## otherwise Cl-covered Ge(001) with a (2×1) reconstruction, reaction SiH2Cl2(g) → SiHCl2* + H* (dissociative adsorption) at the two atoms of one dimer (bare Ge and bare Ge), 2.56 nm² supercell
transition-state theory on r²SCAN+rVV10 results
remark: this method missed its lab check on barriers
log10(rate/s⁻¹) per free site from the gas at 1 Torr, 300 °C: 0.1
log10(rate/s⁻¹) per free site from the gas at 1 Torr, 400 °C: 0.2
log10(rate/s⁻¹) per free site from the gas at 1 Torr, 500 °C: 0.4
log k (base 10, s⁻¹) referenced to the adsorbed state, T = 300 °C: 5.6
log k (base 10, s⁻¹) referenced to the adsorbed state, T = 400 °C: 6.6
log k (base 10, s⁻¹) referenced to the adsorbed state, T = 500 °C: 7.3

## OH-covered amorphous SiO<sub>2</sub> (4.1 nm⁻²), etch step (*O)3SiF + HF(g) → (*O)2SiF2 + *OH (HF breaking the Si-O back bond), site with one Si atom initially bonded to one F (1.59 Å) and three O (1.60, 1.63, 1.63 Å), 1.45 nm² surface cell
transition-state theory on RPBE//r²SCAN+rVV10 results
remark: r2SCAN+rVV10 missed its lab check on barriers; one patch of a glass that a learned potential made; one site of one small amorphous model; the reference surface relaxed to a lower form; the surface is metastable, as it has a lower form
log10(rate/s⁻¹) per free site, from the gas at 1 Torr and 25 °C: -11.6
log10(rate/s⁻¹) per free site, from the gas at 1 Torr and 250 °C: -5.5
log10(rate/s⁻¹) per free site, from the gas at 1 Torr and 600 °C: -2.2
common logarithm of the elementary-step rate constant in s⁻¹ at 25 °C, referenced to the adsorbed state: -7.4
common logarithm of the elementary-step rate constant in s⁻¹ at 250 °C, referenced to the adsorbed state: 1.0
common logarithm of the elementary-step rate constant in s⁻¹ at 600 °C, referenced to the adsorbed state: 5.5

## Si0.5Ge0.5(100)-(2×1), with one H on each dimer atom, etch step (*Ge)2(*GeH)Si(OH) + H2O(g) → (*Ge)2Si(OH)2 + *GeH2 (H2O breaking the Si-Ge dimer bond), at the Si that starts bonded to O at 1.66, Ge at 2.39, Ge at 2.39 and Ge at 2.46 Å, whose 2.46 Å bond breaks, 1.22 nm² cell
transition-state theory on HSE06-D3(BJ)//r²SCAN+rVV10 results
remark: r2SCAN+rVV10 missed its lab check on barriers; one random arrangement of the alloy
log10(r/s⁻¹) for barrier crossing per vacant site from the gas at 1 Torr and 25 °C: -11.7
log10(r/s⁻¹) for barrier crossing per vacant site from the gas at 1 Torr and 250 °C: -5.8
log10(r/s⁻¹) for barrier crossing per vacant site from the gas at 1 Torr and 600 °C: -2.5
decadic logarithm of the barrier-crossing rate constant in s⁻¹ from the adsorbed state at 25 °C: -8.3
decadic logarithm of the barrier-crossing rate constant in s⁻¹ from the adsorbed state at 250 °C: 0.4
decadic logarithm of the barrier-crossing rate constant in s⁻¹ from the adsorbed state at 600 °C: 5.0

## Cl/Si(001)-(2×1) with rebonded SB-type steps, reaction H2(g) + Cl* → H* + HCl(g) (exchange with a surface group; the two bonds swap partners) at a surface Si atom that is rebonded to a step, 4.73 nm² supercell
transition-state theory on HSE06-D3(BJ)//r²SCAN+rVV10 results
remark: not checked against measurements
log10(rate/s⁻¹) per free site from the gas at 1 Torr, 400 °C: -10.1
log10(rate/s⁻¹) per free site from the gas at 1 Torr, 600 °C: -6.8
log10(rate/s⁻¹) per free site from the gas at 1 Torr, 800 °C: -4.7
log10(rate/s⁻¹) per free site from the gas at 1 Torr, 1000 °C: -3.2

## bare (001) surface of monoclinic WO<sub>3</sub>, ligand transfer O* + SOCl2 → O-SOCl* + Cl*, which hands Cl to a top W atom (originally bonded to 5 O), 1.08 nm² supercell
transition-state theory on rev-vdW-DF2//r²SCAN+rVV10 results
remark: not checked against measurements
log10(rate/s⁻¹) per free site, from the gas at 1 Torr and 150 °C: -1.2
log10(rate/s⁻¹) per free site, from the gas at 1 Torr and 250 °C: -1.0
log10(rate/s⁻¹) per free site, from the gas at 1 Torr and 350 °C: -0.8
common logarithm of the elementary-step rate constant in s⁻¹ at 150 °C, referenced to the adsorbed state: 3.9
common logarithm of the elementary-step rate constant in s⁻¹ at 250 °C, referenced to the adsorbed state: 5.5
common logarithm of the elementary-step rate constant in s⁻¹ at 350 °C, referenced to the adsorbed state: 6.6

## fluorinated monoclinic HfO2(-111), with 18.3 F per nm², ligand transfer F* + Ga(CH3)3 → CH3* + GaF(CH3)2, which hands CH3 to a top Hf atom (originally bonded to 5 F and 3 O), 1.31 nm² cell
transition-state theory on HSE06-D3(BJ)//r²SCAN+rVV10 results
remark: r2SCAN+rVV10 missed its lab check on barriers; a lower path may exist; the products lie above the transition state; the starting site has a lower form; the surface is metastable, as it has a lower form
log10(rate/s⁻¹) per free site, from the gas at 1 Torr and 150 °C: -2.0
log10(rate/s⁻¹) per free site, from the gas at 1 Torr and 250 °C: -1.8
log10(rate/s⁻¹) per free site, from the gas at 1 Torr and 350 °C: -1.6
common logarithm of the elementary-step rate constant in s⁻¹ at 150 °C, referenced to the adsorbed state: 3.1
common logarithm of the elementary-step rate constant in s⁻¹ at 250 °C, referenced to the adsorbed state: 4.6
common logarithm of the elementary-step rate constant in s⁻¹ at 350 °C, referenced to the adsorbed state: 5.6

## NH<sub>2</sub>/NH-terminated β-Si<sub>3</sub>N<sub>4</sub>(10-10) (4.5 NH<sub>2</sub>/nm², 4.5 NH/nm²), etch step (*N)3Si(NH2) + HF(g) → (*N)2SiF(NH2) + *NH (HF breaking the Si-N back bond, with a neighbouring group of the surface as the proton's relay), cell area 1.32 nm²
transition-state theory on rev-vdW-DF2//r²SCAN+rVV10 results
remark: r2SCAN+rVV10 missed its lab check on barriers
log10(r/s⁻¹) for barrier crossing per vacant site from the gas at 1 Torr and 250 °C: -7.0
log10(r/s⁻¹) for barrier crossing per vacant site from the gas at 1 Torr and 600 °C: -3.1
decadic logarithm of the barrier-crossing rate constant in s⁻¹ from the adsorbed state at 25 °C: -18.8
decadic logarithm of the barrier-crossing rate constant in s⁻¹ from the adsorbed state at 250 °C: -5.2
decadic logarithm of the barrier-crossing rate constant in s⁻¹ from the adsorbed state at 600 °C: 2.0